{"compound": "beta-silicon carbide", "system": "H replacing C, neutral charge state, spin S = 1/2, off-site relaxation of hydrogen, concentration 1x10^20 cm^-3", "method": "r2SCAN + T-matrix and Boltzmann transport", "remark": "this method missed its lab check; leaves out scattering by the defect's spin or reorientation", "mean phonon-defect scattering rate from the mass change alone (2 THz) [ns⁻¹]": 0.0096, "mean phonon-defect scattering rate from the mass change alone (3 THz) [ns⁻¹]": 0.049, "mean phonon-defect scattering rate from the mass change alone (4 THz) [ns⁻¹]": 0.15, "mean phonon-defect scattering rate from the mass change alone (6 THz) [ns⁻¹]": 0.77, "mean phonon-defect scattering rate from the mass change alone (8 THz) [ns⁻¹]": 2.8, "mean phonon-defect scattering rate from the mass change alone (12 THz) [ns⁻¹]": 6.0}
{"compound": "beta-Ga2O3", "space_group": "C2/m", "system": "Sb on Ga's site, octahedral Ga site, neutral, 1e20 defects/cm³", "method": "PBEsol (partly with r2SCAN force constants) + T-matrix and Boltzmann transport", "remark": "the same calculation in r2SCAN missed its lab check; the longest shear waves are probably too slow", "mean phonon-defect scattering rate from the mass change alone (1 THz) [ns⁻¹]": 0.056}
{"compound": "rock salt magnesium oxide", "system": "Bi replacing Mg, q = +1, defect density 1×10²⁰ cm⁻³, without phonon-carrier scattering", "method": "HSE06 (partly with r2SCAN force constants) + T-matrix and Boltzmann transport", "remark": "the same calculation in r2SCAN missed its lab check on dopants that give free carriers", "mean phonon-defect scattering rate from the mass change alone (2 THz) [ns⁻¹]": 16, "mean phonon-defect scattering rate from the mass change alone (3 THz) [ns⁻¹]": 710, "mean phonon-defect scattering rate from the mass change alone (4 THz) [ns⁻¹]": 140, "mean phonon-defect scattering rate from the mass change alone (6 THz) [ns⁻¹]": 44, "mean phonon-defect scattering rate from the mass change alone (8 THz) [ns⁻¹]": 26, "mean phonon-defect scattering rate from the mass change alone (12 THz) [ns⁻¹]": 22}
{"compound": "zinc blende indium phosphide", "space_group": "F-43m", "system": "Te replacing P, q = +1, defect density 1×10²⁰ cm⁻³, without phonon-carrier scattering", "method": "r2SCAN + T-matrix and Boltzmann transport", "remark": "this method missed its lab check on dopants that give free carriers", "mean phonon-defect scattering rate from the mass change alone (0.5 THz) [ns⁻¹]": 0.038, "mean phonon-defect scattering rate from the mass change alone (1 THz) [ns⁻¹]": 1.0, "mean phonon-defect scattering rate from the mass change alone (1.5 THz) [ns⁻¹]": 17, "mean phonon-defect scattering rate from the mass change alone (2 THz) [ns⁻¹]": 18, "mean phonon-defect scattering rate from the mass change alone (3 THz) [ns⁻¹]": 8.0}
{"compound": "2H-aluminum nitride", "system": "Er replacing Al, with 1 × 10²⁰ cm⁻³ of charge-neutral defects", "method": "r2SCAN + T-matrix and Boltzmann transport", "remark": "this method missed its lab check", "mean phonon-defect scattering rate from the mass change alone (2 THz) [ns⁻¹]": 5.3, "mean phonon-defect scattering rate from the mass change alone (3 THz) [ns⁻¹]": 76, "mean phonon-defect scattering rate from the mass change alone (4 THz) [ns⁻¹]": 540, "mean phonon-defect scattering rate from the mass change alone (6 THz) [ns⁻¹]": 97, "mean phonon-defect scattering rate from the mass change alone (8 THz) [ns⁻¹]": 57, "mean phonon-defect scattering rate from the mass change alone (12 THz) [ns⁻¹]": 75}
{"compound": "zinc-blende GeSi", "space_group": "F-43m", "system": "Ta on Si's site, ordered model, charge +1, Ta relaxed off the site, like an interstitial beside a vacancy, no free-carrier scattering, 1e20 defects/cm³", "method": "PBEsol (partly with r2SCAN force constants) + T-matrix and Boltzmann transport", "remark": "the same calculation in r2SCAN missed its lab check on dopants that give free carriers; from a small supercell, whose images affect the defect strongly; the real, disordered material conducts heat much less well; the force constants are rough", "mean phonon-defect scattering rate from the mass change alone (0.5 THz) [ns⁻¹]": 0.058, "mean phonon-defect scattering rate from the mass change alone (1 THz) [ns⁻¹]": 1.4, "mean phonon-defect scattering rate from the mass change alone (1.5 THz) [ns⁻¹]": 18, "mean phonon-defect scattering rate from the mass change alone (2 THz) [ns⁻¹]": 180, "mean phonon-defect scattering rate from the mass change alone (3 THz) [ns⁻¹]": 32, "mean phonon-defect scattering rate from the mass change alone (4 THz) [ns⁻¹]": 33}
{"compound": "wurtzite gallium nitride", "system": "Ag replacing Ga, q = -2, defect density 1×10²⁰ cm⁻³, without phonon-carrier scattering", "method": "r2SCAN + T-matrix and Boltzmann transport", "remark": "this method missed its lab check on dopants that give free carriers", "mean phonon-defect scattering rate from the mass change alone (1 THz) [ns⁻¹]": 0.014, "mean phonon-defect scattering rate from the mass change alone (1.5 THz) [ns⁻¹]": 0.079, "mean phonon-defect scattering rate from the mass change alone (2 THz) [ns⁻¹]": 0.29, "mean phonon-defect scattering rate from the mass change alone (3 THz) [ns⁻¹]": 2.5, "mean phonon-defect scattering rate from the mass change alone (4 THz) [ns⁻¹]": 21, "mean phonon-defect scattering rate from the mass change alone (6 THz) [ns⁻¹]": 17}
{"compound": "cubic boron arsenide", "space_group": "F-43m", "system": "Zn replacing B, q = -1, defect density 1×10²⁰ cm⁻³, without phonon-carrier scattering", "method": "HSE06 (partly with r2SCAN force constants) + T-matrix and Boltzmann transport", "remark": "the same calculation in r2SCAN missed its lab check on dopants that give free carriers", "mean phonon-defect scattering rate from the mass change alone (1.5 THz) [ns⁻¹]": 0.13, "mean phonon-defect scattering rate from the mass change alone (2 THz) [ns⁻¹]": 0.46, "mean phonon-defect scattering rate from the mass change alone (3 THz) [ns⁻¹]": 3.8, "mean phonon-defect scattering rate from the mass change alone (4 THz) [ns⁻¹]": 28, "mean phonon-defect scattering rate from the mass change alone (6 THz) [ns⁻¹]": 22, "mean phonon-defect scattering rate from the mass change alone (8 THz) [ns⁻¹]": 11}
{"compound": "zinc blende indium arsenide", "space_group": "F-43m", "system": "Li replacing In, q = -2, defect density 1×10²⁰ cm⁻³, without phonon-carrier scattering", "method": "r2SCAN + T-matrix and Boltzmann transport", "remark": "this method missed its lab check on dopants that give free carriers; the change in the bonds probably reaches beyond the atoms calculated; the host's gap nearly or wholly closes in this functional", "mean phonon-defect scattering rate from the mass change alone (0.5 THz) [ns⁻¹]": 0.052, "mean phonon-defect scattering rate from the mass change alone (1 THz) [ns⁻¹]": 1.0, "mean phonon-defect scattering rate from the mass change alone (1.5 THz) [ns⁻¹]": 8.9, "mean phonon-defect scattering rate from the mass change alone (2 THz) [ns⁻¹]": 48}
{"compound": "ZnInGaO4 (indium gallium zinc oxide)", "space_group": "R3m", "system": "Ge replacing In, ordered cell, defect charge +1, defect density 1e20 cm⁻³, scattering by free carriers not included", "method": "HSE06 (partly with r2SCAN force constants) + T-matrix and Boltzmann transport", "remark": "the same calculation in r2SCAN missed its lab check on dopants that give free carriers; the real, disordered material conducts heat much less well", "mean phonon-defect scattering rate from the mass change alone (0.5 THz) [ns⁻¹]": 0.0019, "mean phonon-defect scattering rate from the mass change alone (1 THz) [ns⁻¹]": 0.030, "mean phonon-defect scattering rate from the mass change alone (1.5 THz) [ns⁻¹]": 0.16, "mean phonon-defect scattering rate from the mass change alone (2 THz) [ns⁻¹]": 0.45, "mean phonon-defect scattering rate from the mass change alone (3 THz) [ns⁻¹]": 10, "mean phonon-defect scattering rate from the mass change alone (4 THz) [ns⁻¹]": 8.8}
{"compound": "wurtzite ZnO", "space_group": "P63mc", "system": "S on O's site, neutral, 1e20 defects/cm³", "method": "HSE06 (partly with r2SCAN force constants) + T-matrix and Boltzmann transport", "remark": "the same calculation in r2SCAN missed its lab check; the longest shear waves are probably too slow", "mean phonon-defect scattering rate from the mass change alone (0.5 THz) [ns⁻¹]": 0.00064, "mean phonon-defect scattering rate from the mass change alone (1 THz) [ns⁻¹]": 0.0093}
{"compound": "diamond (carbon)", "system": "substitutional Ni, charge state +1, 1 unpaired electron, free-carrier scattering neglected, defect concentration 1 × 10²⁰ cm⁻³", "method": "HSE06 (partly with r2SCAN force constants) + T-matrix and Boltzmann transport", "remark": "the same calculation in r2SCAN missed its lab check on dopants that give free carriers; leaves out scattering by the defect's spin or reorientation; rough, as its spin state depends on the k-points; rough, as a distortion around the defect is nearly unstable", "mean phonon-defect scattering rate from the mass change alone (4 THz) [ns⁻¹]": 0.77, "mean phonon-defect scattering rate from the mass change alone (6 THz) [ns⁻¹]": 5.8, "mean phonon-defect scattering rate from the mass change alone (8 THz) [ns⁻¹]": 37, "mean phonon-defect scattering rate from the mass change alone (12 THz) [ns⁻¹]": 370, "mean phonon-defect scattering rate from the mass change alone (16 THz) [ns⁻¹]": 91, "mean phonon-defect scattering rate from the mass change alone (24 THz) [ns⁻¹]": 74}
{"compound": "α-aluminum oxide", "system": "C replacing Al, neutral charge state, spin S = 1/2, off-site relaxation of carbon, concentration 1x10^20 cm^-3", "method": "PBEsol (partly with r2SCAN force constants) + T-matrix and Boltzmann transport", "remark": "the same calculation in r2SCAN missed its lab check; leaves out scattering by the defect's spin or reorientation", "mean phonon-defect scattering rate from the mass change alone (2 THz) [ns⁻¹]": 0.024, "mean phonon-defect scattering rate from the mass change alone (3 THz) [ns⁻¹]": 0.12, "mean phonon-defect scattering rate from the mass change alone (4 THz) [ns⁻¹]": 0.40, "mean phonon-defect scattering rate from the mass change alone (6 THz) [ns⁻¹]": 2.5, "mean phonon-defect scattering rate from the mass change alone (8 THz) [ns⁻¹]": 12, "mean phonon-defect scattering rate from the mass change alone (12 THz) [ns⁻¹]": 20}
{"compound": "rutile SnO2", "space_group": "P42/mnm", "system": "B on Sn's site, charge -1, B relaxed off the site, like an interstitial beside a vacancy, no free-carrier scattering, 1e20 defects/cm³", "method": "HSE06 (partly with r2SCAN force constants) + T-matrix and Boltzmann transport", "remark": "the same calculation in r2SCAN missed its lab check on dopants that give free carriers", "mean phonon-defect scattering rate from the mass change alone (1.5 THz) [ns⁻¹]": 0.56, "mean phonon-defect scattering rate from the mass change alone (2 THz) [ns⁻¹]": 1.8, "mean phonon-defect scattering rate from the mass change alone (3 THz) [ns⁻¹]": 9.1, "mean phonon-defect scattering rate from the mass change alone (4 THz) [ns⁻¹]": 29, "mean phonon-defect scattering rate from the mass change alone (6 THz) [ns⁻¹]": 63, "mean phonon-defect scattering rate from the mass change alone (8 THz) [ns⁻¹]": 33}
{"compound": "zinc-blende GaP", "space_group": "F-43m", "system": "Mo on Ga's site, charge -1, no free-carrier scattering, 1e20 defects/cm³", "method": "PBEsol (partly with r2SCAN force constants) + T-matrix and Boltzmann transport", "remark": "the same calculation in r2SCAN missed its lab check on dopants that give free carriers; from a small supercell, whose images affect the defect strongly", "mean phonon-defect scattering rate from the mass change alone (0.5 THz) [ns⁻¹]": 0.0016, "mean phonon-defect scattering rate from the mass change alone (1 THz) [ns⁻¹]": 0.032, "mean phonon-defect scattering rate from the mass change alone (1.5 THz) [ns⁻¹]": 0.24, "mean phonon-defect scattering rate from the mass change alone (2 THz) [ns⁻¹]": 1.8, "mean phonon-defect scattering rate from the mass change alone (3 THz) [ns⁻¹]": 11}
{"compound": "bixbyite indium(III) oxide", "system": "As replacing In, In(S6) site, q = +2, without phonon-carrier scattering, n_def = 1e20 cm⁻³", "method": "PBEsol (partly with r2SCAN force constants) + T-matrix and Boltzmann transport", "remark": "the same calculation in r2SCAN missed its lab check on dopants that give free carriers", "mean phonon-defect scattering rate from the mass change alone (0.5 THz) [ns⁻¹]": 0.0020, "mean phonon-defect scattering rate from the mass change alone (1 THz) [ns⁻¹]": 0.032, "mean phonon-defect scattering rate from the mass change alone (1.5 THz) [ns⁻¹]": 0.17, "mean phonon-defect scattering rate from the mass change alone (2 THz) [ns⁻¹]": 0.61, "mean phonon-defect scattering rate from the mass change alone (3 THz) [ns⁻¹]": 7.1, "mean phonon-defect scattering rate from the mass change alone (4 THz) [ns⁻¹]": 13}
{"compound": "zinc-blende AlAs", "space_group": "F-43m", "system": "Be on Al's site, charge -1, no free-carrier scattering, 1e20 defects/cm³", "method": "HSE06 (partly with r2SCAN force constants) + T-matrix and Boltzmann transport", "remark": "the same calculation in r2SCAN missed its lab check on dopants that give free carriers", "mean phonon-defect scattering rate from the mass change alone (0.5 THz) [ns⁻¹]": 0.00090, "mean phonon-defect scattering rate from the mass change alone (1 THz) [ns⁻¹]": 0.015, "mean phonon-defect scattering rate from the mass change alone (1.5 THz) [ns⁻¹]": 0.090, "mean phonon-defect scattering rate from the mass change alone (2 THz) [ns⁻¹]": 0.37, "mean phonon-defect scattering rate from the mass change alone (3 THz) [ns⁻¹]": 3.8, "mean phonon-defect scattering rate from the mass change alone (4 THz) [ns⁻¹]": 5.7}
{"compound": "baddeleyite-type hafnia", "system": "H replacing O, O_3c site, defect charge -1, off-site relaxation of H, n_def = 1×10²⁰ cm⁻³, without scattering by free carriers", "method": "r2SCAN + T-matrix and Boltzmann transport", "remark": "this method missed its lab check on dopants that give free carriers; the change in the bonds probably reaches beyond the atoms calculated; the host's anharmonic force constants fit less well than usual", "mean phonon-defect scattering rate from the mass change alone (1.5 THz) [ns⁻¹]": 0.0082, "mean phonon-defect scattering rate from the mass change alone (2 THz) [ns⁻¹]": 0.023, "mean phonon-defect scattering rate from the mass change alone (3 THz) [ns⁻¹]": 0.10, "mean phonon-defect scattering rate from the mass change alone (4 THz) [ns⁻¹]": 0.52, "mean phonon-defect scattering rate from the mass change alone (6 THz) [ns⁻¹]": 6.9, "mean phonon-defect scattering rate from the mass change alone (8 THz) [ns⁻¹]": 27}
{"compound": "zinc-blende ZnSe", "space_group": "F-43m", "system": "B on Zn's site, charge +1, no free-carrier scattering, 1e20 defects/cm³", "method": "HSE06 (partly with r2SCAN force constants) + T-matrix and Boltzmann transport", "remark": "the same calculation in r2SCAN missed its lab check on dopants that give free carriers", "mean phonon-defect scattering rate from the mass change alone (0.5 THz) [ns⁻¹]": 0.013, "mean phonon-defect scattering rate from the mass change alone (1 THz) [ns⁻¹]": 0.24, "mean phonon-defect scattering rate from the mass change alone (1.5 THz) [ns⁻¹]": 1.6, "mean phonon-defect scattering rate from the mass change alone (2 THz) [ns⁻¹]": 9.0, "mean phonon-defect scattering rate from the mass change alone (3 THz) [ns⁻¹]": 48}
{"compound": "m-zirconium dioxide", "system": "As replacing Zr, q = -1, defect density 1×10²⁰ cm⁻³, without phonon-carrier scattering", "method": "PBEsol (partly with r2SCAN force constants) + T-matrix and Boltzmann transport", "remark": "the same calculation in r2SCAN missed its lab check on dopants that give free carriers; the host's anharmonic force constants fit less well than usual", "mean phonon-defect scattering rate from the mass change alone (1.5 THz) [ns⁻¹]": 0.017, "mean phonon-defect scattering rate from the mass change alone (2 THz) [ns⁻¹]": 0.056, "mean phonon-defect scattering rate from the mass change alone (3 THz) [ns⁻¹]": 0.41, "mean phonon-defect scattering rate from the mass change alone (4 THz) [ns⁻¹]": 1.4, "mean phonon-defect scattering rate from the mass change alone (6 THz) [ns⁻¹]": 4.1, "mean phonon-defect scattering rate from the mass change alone (8 THz) [ns⁻¹]": 4.7}
{"compound": "diamond-cubic germanium", "space_group": "Fd-3m", "system": "substitutional Se, charge state +1, 1 unpaired electron, free-carrier scattering neglected, defect concentration 1 × 10²⁰ cm⁻³", "method": "HSE06 (partly with r2SCAN force constants) + T-matrix and Boltzmann transport", "remark": "the same calculation in r2SCAN missed its lab check on dopants that give free carriers; leaves out scattering by the defect's spin or reorientation; from a small supercell, whose images affect the defect strongly", "mean phonon-defect scattering rate from the mass change alone (0.5 THz) [ns⁻¹]": 8e-05, "mean phonon-defect scattering rate from the mass change alone (1 THz) [ns⁻¹]": 0.0015, "mean phonon-defect scattering rate from the mass change alone (1.5 THz) [ns⁻¹]": 0.010, "mean phonon-defect scattering rate from the mass change alone (2 THz) [ns⁻¹]": 0.090, "mean phonon-defect scattering rate from the mass change alone (3 THz) [ns⁻¹]": 0.25, "mean phonon-defect scattering rate from the mass change alone (4 THz) [ns⁻¹]": 0.13}
{"compound": "zinc-blende AlP", "space_group": "F-43m", "system": "Cu on Al's site, charge -2, no free-carrier scattering, 1e20 defects/cm³", "method": "r2SCAN + T-matrix and Boltzmann transport", "remark": "this method missed its lab check on dopants that give free carriers", "mean phonon-defect scattering rate from the mass change alone (1 THz) [ns⁻¹]": 0.067, "mean phonon-defect scattering rate from the mass change alone (1.5 THz) [ns⁻¹]": 0.42, "mean phonon-defect scattering rate from the mass change alone (2 THz) [ns⁻¹]": 1.9, "mean phonon-defect scattering rate from the mass change alone (3 THz) [ns⁻¹]": 34, "mean phonon-defect scattering rate from the mass change alone (4 THz) [ns⁻¹]": 61, "mean phonon-defect scattering rate from the mass change alone (6 THz) [ns⁻¹]": 32}
{"compound": "zinc-blende GaAs", "space_group": "F-43m", "system": "Ca on Ga's site, charge -1, no free-carrier scattering, 1e20 defects/cm³", "method": "r2SCAN + T-matrix and Boltzmann transport", "remark": "this method missed its lab check on dopants that give free carriers", "mean phonon-defect scattering rate from the mass change alone (0.5 THz) [ns⁻¹]": 0.0020, "mean phonon-defect scattering rate from the mass change alone (1 THz) [ns⁻¹]": 0.036, "mean phonon-defect scattering rate from the mass change alone (1.5 THz) [ns⁻¹]": 0.25, "mean phonon-defect scattering rate from the mass change alone (2 THz) [ns⁻¹]": 1.7, "mean phonon-defect scattering rate from the mass change alone (3 THz) [ns⁻¹]": 10, "mean phonon-defect scattering rate from the mass change alone (4 THz) [ns⁻¹]": 1.8}
{"compound": "β-Si3N4", "space_group": "P63/m", "system": "H on N's site, 2c (on the threefold axis) N site, charge +2, no free-carrier scattering, 1e20 defects/cm³", "method": "PBEsol (partly with r2SCAN force constants) + T-matrix and Boltzmann transport", "remark": "the same calculation in r2SCAN missed its lab check on dopants that give free carriers; this method makes the pure crystal's conductivity far too high; rough, as a distortion around the defect is nearly unstable", "mean phonon-defect scattering rate from the mass change alone (2 THz) [ns⁻¹]": 0.031, "mean phonon-defect scattering rate from the mass change alone (3 THz) [ns⁻¹]": 0.19, "mean phonon-defect scattering rate from the mass change alone (4 THz) [ns⁻¹]": 0.36, "mean phonon-defect scattering rate from the mass change alone (6 THz) [ns⁻¹]": 2.2, "mean phonon-defect scattering rate from the mass change alone (8 THz) [ns⁻¹]": 11, "mean phonon-defect scattering rate from the mass change alone (12 THz) [ns⁻¹]": 25}